Simulation summary

wurtzite AlN with Ca on 16.7% of the cation sites and Sn on 16.7% of the cation sites (stress-free, one quasi-random Al32Ca8Sn8N48 cell, single domain) was studied in PBEsol (remark: not checked against measurements), where its elastic constant C11 equals 265 GPa, its elastic constant C12 equals 116 GPa, its elastic constant C13 equals 100 GPa, its elastic constant C33 equals 248 GPa and its elastic constant C44 equals 74 GPa.
Within r2SCAN, wurtzite AlN alloyed with B and Gd at 8.33% and 8.33% of the cation sites, respectively (σ = 0, monodomain, single SQS configuration, Al40B4Gd4N48) (remark: not checked against measurements) is found to have an elastic constant C11 of 331 GPa, an elastic constant C12 of 127 GPa, an elastic constant C13 of 117 GPa, an elastic constant C33 of 326 GPa and an elastic constant C44 of 101 GPa.
wurtzite GaN alloyed with Mg and Ti at 16.7% and 16.7% of the cation sites, respectively (single-domain (0001) epitaxial film, 0% biaxial strain, alloy modeled by one Ga32Mg8Ti8N48 SQS) was studied in LDA (remark: not checked against measurements), where its elastic constant C11 equals 303 GPa, its elastic constant C12 equals 137 GPa, its elastic constant C13 equals 115 GPa, its elastic constant C33 equals 290 GPa and its elastic constant C44 equals 78 GPa.
Within r2SCAN+rVV10, wurtzite Al0.67Sc0.33N co-doped with Zn on 4.17% of cation sites and O on 4.17% of anion sites (σ = 0, monodomain, single SQS configuration, Al30Sc16Zn2N46O2) (remark: not checked against measurements) is found to have an elastic constant C11 of 306 GPa, an elastic constant C12 of 155 GPa, an elastic constant C13 of 132 GPa, an elastic constant C33 of 191 GPa and an elastic constant C44 of 102 GPa.